Calculated properties

RPBE predicts that diffusion of the Al self-interstitial along the Σ5 (310)[001] symmetric tilt grain boundary in CsCl-type RuAl (remark: not checked against measurements; may depend on the cell's width; the defect's lowest form includes an antisite, and might come apart; a path might leave an antisite behind) has an excess migration barrier over bulk for the easiest direction of 1.38 eV and a migration barrier in the easiest direction minus the bulk's, plus the segregation energy of -2.66 eV.